Computed values

LDA run on MoCoNi2Si5 (Imm2) finished: mean density of states in a window of roughly ±0.2 eV centred on E_F = 0.543 states/eV per atom
r2SCAN run on Mo3Al8 (#12), (100) surface plane, 9.0-Å-thick slab finished: mean density of states in a window of roughly ±0.2 eV centred on E_F = 0.520 states/eV per atom
PBEsol run on Mg6Ir2Rh (#164) finished: mean density of states in a window of roughly ±0.2 eV centred on E_F = 0.322 states/eV per atom
HSE06 run on ThNiAl (P-62m), (10-10) surface, 18.0 Å film finished: mean density of states in a window of roughly ±0.2 eV centred on E_F = 0.410 states/eV per atom